Calculated properties

Y4Se3 (#65) by r²SCAN => enthalpy of formation -1.70 eV per atom
ordered InAs0.75P0.25 (#25) by r²SCAN => enthalpy of formation -0.38 eV per atom
BaCu6As2 (P4/mmm) by GGA-PBEsol => enthalpy of formation -0.28 eV per atom
ordered Hf0.75Zr0.25C (#221) by GGA-PBEsol => enthalpy of formation -0.97 eV per atom
Ta2Ni2Mg2O9 (#165) by r2SCAN+U => enthalpy of formation -2.67 eV per atom
Sb2OSe2 (#12) by r2SCAN+D4 => enthalpy of formation -0.66 eV per atom
ZrBaN2 (#129) by DFT-LDA => enthalpy of formation -1.59 eV per atom
MnHoO3 (#62) by r2SCAN+U => enthalpy of formation -3.08 eV per atom
AsSe2 (#12) by r2SCAN+D4 => enthalpy of formation -0.07 eV per atom
GaLa2Se (#63) by r²SCAN => enthalpy of formation -1.47 eV per atom
PdGa5 (I4/mcm) by GGA-PBEsol => enthalpy of formation -0.27 eV per atom
ThCr2Si2C (P4/mmm) by r2SCAN+rVV10 => enthalpy of formation -0.47 eV per atom
ZnPt5Pd2 (#139) by r²SCAN => enthalpy of formation -0.22 eV per atom
Cu7Au3 (C2/m) by r²SCAN => enthalpy of formation -0.04 eV per atom
CuLi2P (#194) by r²SCAN => enthalpy of formation -0.64 eV per atom
HfCuGe (I4/mmm) by r²SCAN => enthalpy of formation -0.55 eV per atom